Simulation summary

AlLiTe₂ in No. 122, (110) surface plane, 15.7 Å film by r2SCAN -> IP 5.94 eV
LuO₃Y in No. 161, (112̄0) surface plane, 8.5 Å film by r2SCAN -> IP 5.78 eV